First-principles data

crystal & space group & system & method & NH$_3$ adsorption energy (HSE06) [eV] \\
\hline
(010) monoclinic NbO$_4$Sm surface & #15 & slab: large & the study of adsorption in HSE06 (starting from r2SCAN's structures) & -0.89 \\
Cs2TiW3O12 & R-3m & (0001) surface & the study of adsorption in HSE06 (starting from r2SCAN's structures) & -1.47 \\
(10-1) monoclinic Al$_2$CaO$_4$ surface & #4 & - & the study of adsorption in HSE06 (starting from r2SCAN's structures) & -1.16 \\